MoNbS2Se2 [#156], neutral Se on the Mo site, 24-site supercell, all Δμ = 0 relative to the elemental phases / GGA-PBE (remark: doubtful: it includes the strain energy of another functional's geometry) / E_form: 5.42 eV